Simulation summary

formula; symmetry; theory; result
Hf₃PdAl₃Si₂; #189; DFT-r2SCAN; formation energy per atom -0.67 eV per atom
SnNb(PO₄)₂; #12; DFT-r2SCAN; "distance to the convex hull 83 meV/atom; atomization energy per atom 5.56 eV per atom; volumetric mass density 4.06 g/cc; formation energy with SOC -2.296 eV per atom"
Ca₈Pd₂Sn; #12; DFT-r2SCAN; formation energy per atom -0.44 eV per atom
Ni₃Pt₂Ga₂; #12; DFT-r2SCAN; "log-log slope of magnetic moment versus volume 3.85; bulk modulus −V(∂P/∂V) 190 GPa"
Mg₅PdIn₂; #139; DFT-r2SCAN; "real dielectric function ε_1(633 nm) -25; Im(ε) at 633 nm 18"
BaTeSe; Cc; r2SCAN+rVV10 shifted to the HSE06 gap; "index of refraction for b-polarized light (589 nm) 3.57; index of refraction at 22° to the a-axis for a wavelength of 589 nm 2.16; 589 nm refractive index for polarization 39° off the c-axis 2.37"
Fe2RhO6; P42/mnm; r2SCAN+U; "absorption cross section per unit volume of a small sphere in water from 400 to 700 nm 20 μm²/μm³; absorption cross section per unit volume of a small sphere in water from 700 to 1350 nm 8.6 μm²/μm³"
Ca₂Ni₃AuGe₄; #115; DFT-r2SCAN; "energy width ΔE of the hyperbolic window 0.00 eV; average interband dielectric loss factor ε″ over the 800–2500 nm band 37"